| compound | symmetry | theory | hole mass in the lightest direction [mₑ] | hole mass in the heaviest direction [mₑ] | distance from the holes' edge to the other spin's [eV] | holes' distance to the next band at their edge [eV] |
|---|---|---|---|---|---|---|
| rhombohedral KYS$_{2}$ | R-3m | r2SCAN+rVV10 | 0.64 | 3.73 | 0.00 | 0.00 |